{"compound": "clean AlN(10-10)", "system": "ordered monolayer of the thiol C8H18S (R-SH → RS* + H*, R = octyl, H* on a surface anion), surface density 3.24 molecules per nm², 1 in each cell", "method": "BEEF-vdW on rev-vdW-DF2 geometries", "remark": "this kind of calculation missed its lab check; such changes were mostly too negative", "ΔΦ (vacuum level shift, no band bending) [eV]": -0.80}
{"compound": "bare monoclinic HfO2(-111)", "system": "C atom (bonded to 2 H, C and Ga; C-C 1.53 Å, C-Ga 2.00 Å) of intact adsorbed GaEt3, coverage 0.76 per nm²", "method": "PBEsol ΔSCF on r2SCAN+rVV10 geometries", "remark": "not checked against measurements", "core-level C 1s binding-energy shift (relative to C bonded to 2 H, C and Ga in gaseous GaEt3) [eV]": -0.81}
{"compound": "clean W(110)", "system": "(cyclopentadienyl)tris(dimethylamido)hafnium adsorbed on a full inhibitor layer of CF3COOH (bound by CF3COOH → C2OF3* + O* + ½ H2; 3.4 per nm²), 1.48 nm² periodic slab model", "method": "r2SCAN+rVV10", "remark": "not checked against measurements; the adsorbed precursor is ionized, so this holds only at about one per cell", "molecular adsorption energy (negative if bound) [eV]": -1.31}
{"compound": "clean Ir(111)", "system": "etch step SF6(g) → 3 F (each on 1 Ir) + SF3 (near the surface, with no covalent bond to it), where the SF3 is held as a cation (SF6 breaking its S-F bond), in-plane supercell area: 1.02 nm2", "method": "transition-state theory on rev-vdW-DF2//r2SCAN+rVV10", "remark": "not checked against measurements; a structure isn't fully relaxed", "log10 of the gas-surface reaction rate per open site in s⁻¹ at 1 Torr and 25 °C, gas phase as the initial state": -1.6, "log10 of the gas-surface reaction rate per open site in s⁻¹ at 1 Torr and 250 °C, gas phase as the initial state": 0.9, "log10 of the gas-surface reaction rate per open site in s⁻¹ at 1 Torr and 600 °C, gas phase as the initial state": 2.5, "log10 k (k in s⁻¹) at 25 °C, starting from the adsorbed state": 6.1, "log10 k (k in s⁻¹) at 250 °C, starting from the adsorbed state": 9.5}
{"compound": "amorphous In-Ga-Zn oxide (In:Ga:Zn = 1:2:1)", "system": "Ga atom (bonded to 4 O; 3.86 Å from the defect) at interstitial H (charge -1; as a hydroxyl; nearest metals Ga at 2.4 Å, In at 2.5 Å, Ga at 3.0 Å, In at 3.3 Å and Ga at 3.3 Å)", "method": "r2SCAN meta-GGA", "remark": "not checked against measurements; a learned potential made the glass; metals trap two of the electrons, and in HSE06 such forms are almost never as stable as charge +1; includes a lasting rearrangement of the glass; without the cell's charged background, about 0.2 eV higher per unit of positive charge; with the core hole its sign may differ", "Ga 1s BE shift (initial state only) vs. mean Ga BE of the defect-free film [eV]": -0.11, "Ga 1s BE shift (initial state only, same atom, defective minus pristine) [eV]": 0.02}
{"compound": "orthorhombic TiSi", "space_group": "No. 62", "system": "nitrogen interstitial defect (N_i), at 1 bar N2, assuming no compound formation", "method": "r2SCAN meta-GGA", "remark": "not checked against measurements", "base-10 logarithm of the solid solubility of nitrogen at 100 °C in atoms per matrix atom": -11.7, "base-10 logarithm of the solid solubility of nitrogen at 400 °C in atoms per matrix atom": -8.4, "base-10 logarithm of the solid solubility of nitrogen at 800 °C in atoms per matrix atom": -6.8}
{"compound": "stack of MoSe2, MoSe2 and WSe2 (bottom to top) in AbA BaB CbC stacking", "system": "sites labeled bottom to top, uppercase for anions and lowercase for cations, strained to the same lattice parameter", "method": "optB86b-vdW", "remark": "not checked against measurements", "interlayer distance between the facing atomic planes of layers 1 and 2 from the bottom [angstrom]": 3.173, "interlayer distance between the facing atomic planes of layers 2 and 3 from the bottom [angstrom]": 3.179}
{"compound": "amorphous SiO2 with 4.1 OH per 100 Å² of surface", "system": "reaction O-H* + HfCp(OMe)3 → O-Hf(C5H5)(OMe)2* + MeOH (HfCp(OMe)3 = (cyclopentadienyl)trimethoxohafnium) at a full inhibitor layer of acetic acid (bound by AcOH + OH* → C2H3O2* + H2O; 3.4 per nm²), less one molecule per cell,, 1.45 nm² periodic slab model", "method": "r2SCAN+rVV10", "remark": "one patch of a glass that a learned potential made; the slab has a lower form", "shorter reacting H-O distance at the transition state [angstrom]": 1.09, "larger reactive H-O separation at the transition state [angstrom]": 1.36, "shorter reacting Hf-O distance at the transition state [angstrom]": 2.09, "larger reactive Hf-O separation at the transition state [angstrom]": 2.38}
{"compound": "C2H6/RhSi(011) (MnP-type, Si-terminated, axes b < a < c)", "method": "rev-vdW-DF2", "longest C–H bond in the adsorbed species [angstrom]": 1.11, "intramolecular C–C bond length of the adsorbed species [angstrom]": 1.52}
{"compound": "gas-phase reaction TiI3 → TiI2 + I", "method": "RPBE//PBE0-D3(BJ)", "remark": "not checked against measurements", "reaction enthalpy at 298 K [kJ/mol]": 286.1}
{"compound": "MoCl5 on Mo(321)", "method": "r2SCAN+rVV10//rev-vdW-DF2", "remark": "the same calculation in rev-vdW-DF2 missed its lab check on binding energies; some starts fell apart, so it may be short-lived", "harmonic Gibbs free energy of adsorption at 10 Pa and 200 °C [eV]": -6.18, "harmonic Gibbs free energy of adsorption at 10 Pa and 300 °C [eV]": -5.90, "harmonic Gibbs free energy of adsorption at 10 Pa and 400 °C [eV]": -5.61}
{"compound": "free-standing (101) slab of polar orthorhombic (Pca21) ZrO2 with 8 cation layers", "system": "polar axis c, in-plane lattice relaxed, with areas as cut, with 1 × (OH⁻ added on the positive face and H⁺ added on the negative face) per 37 Å² cell", "method": "r2SCAN+rVV10", "remark": "the same calculation in HSE06 missed its lab check; sensitive to the arrangement of H; the k-mesh can miss a band edge", "ionization energy from the bulk VBM at the positive polar surface [eV]": 6.19, "ionisation energy I from bulk Ev at the surface with negative bound charge [eV]": 6.28}
{"compound": "gaseous Si(CF3)", "system": "name: (trifluoromethyl)silicon", "method": "binary-encounter-Bethe (BEB) theory on Hartree-Fock orbitals with an ωB97M-V threshold", "remark": "not checked against measurements", "total electron-impact ionization cross section Q_ion(70 eV) [Å²]": 7.22, "total electron-impact ionization cross section Q_ion(100 eV) [Å²]": 7.37, "total electron-impact ionization cross section Q_ion(200 eV) [Å²]": 6.34, "total electron-impact ionization cross section Q_ion(500 eV) [Å²]": 4.02, "total electron-impact ionization cross section Q_ion(1000 eV) [Å²]": 2.52}
{"compound": "Mn(Hf) substitutional point defect at the 180° domain wall with (010) wall plane in FE orthorhombic Pca2_1 Hf0.5Zr0.5O2", "system": "Pbca-like wall with tetragonal mode reversed and polar layers in registry, layered cation order along c, q = 0, defect at (0, 0, 0) in the nonpolar parent cell, one defect per 53 Å² of wall", "method": "r2SCAN+rVV10", "min. Mn bond length (most stable DW site) [angstrom]": 1.85, "Bader charge on Mn at the lowest-energy domain-wall site [e]": 2.00, "magnetic moment of Mn (at its best place at the wall) [μB]": 2.81, "distance from Mn to its nearest bonded neighbour in the preferred domain [angstrom]": 1.85, "Bader partial charge of the manganese atom in its preferred domain [e]": 2.00, "magnetic moment of Mn (in its preferred domain) [μB]": 2.81}
{"compound": "gas-phase reaction Ti(NEt2)4 → Ti(NEt2)3 + NEt2", "method": "a collision-limit estimate on r2SCAN-D4//PBE0-D3(BJ)", "remark": "not checked against measurements", "log10 of an upper bound on the high-pressure rate constant in s⁻¹ at 200 °C": -13.5, "log10 of an upper bound on the high-pressure rate constant in s⁻¹ at 300 °C": -7.6, "log10 of an upper bound on the high-pressure rate constant in s⁻¹ at 400 °C": -3.4}
{"compound": "NO(a) → N(a) + O(a) step on a hexagonal MoSi2(10-11) slab terminated by Si", "method": "rev-vdW-DF2", "remark": "not checked against measurements", "reaction energy for separately adsorbed reactants and products [eV]": -2.39}